DFT results

Compound & Symmetry & Case & Functional & Remark & Result & measured \\
\hline
MgSc2Co & P4/mmm & Hf substituting for Sc, 1 in 16 & DFT (PBEsol) & - & average DOS within approximately ±0.4 eV of the Fermi level 0.792 states/eV per atom; spin polarisation near the Fermi level -1.09 %; total spin moment per cell 4.257 μ_B; highest spin magnetic moment among all atomic sites 0.631 μ_B & - \\
(110)-oriented CaSc4Pd5 surface & #123 & 7.0 Å thick film & DFT-LDA & - & average DOS within approximately ±0.2 eV of the Fermi level 0.624 states/eV per atom & - \\
Pb4SnTe5 & #139 & - & DFT (PBEsol) & - & calculated VBM–CBM gap 0.4 eV & Pb0.8Sn0.2Te (alloy, Fm-3m): band gap 0.21 eV (300 K, p-type, near-surface region, from extrapolation of capacitance curve, electrolyte capacitance-voltage) \\
Fr2GeAs2 & #15 & - & DFT (PBEsol) & - & a-axis lattice constant 10.13 Å; b-axis lattice constant 14.71 Å; c 6.613 Å & - \\
TiTaNbMn3 & #139 & - & MACE-MPA-0 (machine-learned potential) & - & G_VRH 90.44 GPa; Hill Young's modulus EH 240.1 GPa; highest zone-center phonon frequency of the computed cell 286.5 cm⁻¹; enthalpy of mixing ΔH_mix from the P4/mmm end members TiNb2Mn3 and TiTa2Mn3 -0.400 meV/atom; Poisson's ratio from the Hill-averaged bulk and shear moduli 0.327; vL (polycrystal) 6.061 km s⁻¹ & - \\
Cs2AgPbCl6 & #87 & neutral silver-on-lead antisite defect, 40-atom supercell, referenced to the pure elements & optB88-vdW & doubtful: it includes the strain energy of another functional's geometry & E_form 2.4 eV & - \\
(001)-oriented AgZn4 surface & #12 & 16.5 Å thick film & HSE12s & doubtful & average DOS within approximately ±0.2 eV of the Fermi level 0.223 states/eV per atom & - \\
CdAl4P4Se & #160 & substitutional antimony on the selenium site, 1 in every 4 substituted & rev-vdW-DF2 & doubtful: the moment doesn't fit the electron count, so bands are partly filled on this k-mesh & total spin moment per cell 0.552 μ_B; highest spin magnetic moment among all atomic sites 0.131 μ_B & - \\
(001)-oriented NbVSi surface & #62 & 7.9 Å thick film & hybrid DFT (HSE06) & - & WF 4.2 eV & - \\
SrAg2Zn & #166 & - & hybrid DFT (HSE06) & doubtful: it includes the strain energy of another functional's geometry & enthalpy of formation -0.2 eV per atom & - \\
Pd2In & #62 & substitutional platinum on the palladium site (site 1 of 2), 1 in every 16 substituted & hybrid DFT (HSE06) & - & energy of substitution 0.2 eV & - \\
Sr3Al2SnO9 & #164 & neutral oxygen self-interstitial, supercell size: 45 atoms & DFT (r2SCAN) & - & average DOS within approximately ±0.4 eV of the Fermi level 0.513 states/eV per atom & - \\